Computed values

HSEsol gives α-ThSi2-type LaGe2 in I41/amd (+1.5% uniaxial strain along [001]) a lowest q = 0 optical phonon frequency ν<sub>opt</sub> (minus sign if imaginary) of 61.72 1/cm.
GGA-PBEsol gives TiGeTe in P4/nmm, tetragonal (fixed HfGeTe cell) a lowest q = 0 optical phonon frequency ν<sub>opt</sub> (minus sign if imaginary) of 81.43 1/cm.
HSE06 predicts that delta-WN in P-6m2 (+5.4% shear strain between [1-100] and [11-20]) has a lowest q = 0 optical phonon frequency ν<sub>opt</sub> (minus sign if imaginary) of 437.1 1/cm.
r²SCAN gives AgTlS<sub>2</sub> in P-4m2, tetragonal a lowest q = 0 optical phonon frequency ν<sub>opt</sub> (minus sign if imaginary) of 31.40 1/cm.
LDA predicts that MgNiCuZn in F-43m (at 10 GPa) has a lowest q = 0 optical phonon frequency ν<sub>opt</sub> (minus sign if imaginary) of 185.0 1/cm.
GAM predicts that AuBiTe<sub>2</sub> in R-3m, rhombohedral has a lowest q = 0 optical phonon frequency ν<sub>opt</sub> (minus sign if imaginary) of -29.52 1/cm.
HISS predicts that Y2ZnIn in P4/mmm (+2.4% uniaxial strain along [001]) has a lowest q = 0 optical phonon frequency ν<sub>opt</sub> (minus sign if imaginary) of 104.5 1/cm.
HSE06 gives SrPtCu<sub>4</sub> in P-6m2, hexagonal a lowest q = 0 optical phonon frequency ν<sub>opt</sub> (minus sign if imaginary) of 73.55 1/cm.
r²SCAN gives Lu<sub>2</sub>AlSi<sub>2</sub> in Immm, orthorhombic a lowest q = 0 optical phonon frequency ν<sub>opt</sub> (minus sign if imaginary) of 101.0 1/cm.
GGA-PBEsol gives defect chalcopyrite cadmium aluminum selenide in I-4, tetragonal (fixed MgAl<sub>2</sub>Se<sub>4</sub> cell) a lowest q = 0 optical phonon frequency ν<sub>opt</sub> (minus sign if imaginary) of 64.67 1/cm, an average ε<sub>∞</sub> of 6.529, a long-wavelength index of refraction (isotropic average) of 2.555 and a refractive index difference n<sub>e</sub> − n<sub>o</sub> of -0.026.
SevenNet-0 (machine-learned potential) gives trigonal barium disilicide in P-3m1, trigonal (under biaxial strain of -0.75% in the (10-10) plane) a lowest q = 0 optical phonon frequency ν<sub>opt</sub> (minus sign if imaginary) of 61.50 1/cm.
GGA-PBEsol gives CsSrCO<sub>3</sub>F in P-6m2, hexagonal (under biaxial strain of -0.75% in the (11-20) plane) a lowest q = 0 optical phonon frequency ν<sub>opt</sub> (minus sign if imaginary) of 89.01 1/cm, an average ε<sub>∞</sub> of 2.620 and a long-wavelength index of refraction (isotropic average) of 1.619.